Q: What does ωB97M-V/SMD//B3LYP-D4 with no outer waters give for aqueous [GeCl3(OH)] (tetrahedral, singlet)?
A: The Ge–Cl Wiberg bond index (min) is 0.88, the maximum Ge–Cl bond order (Wiberg) is 0.90 and the WBI of the Ge–O(hydroxide) bond is 0.81.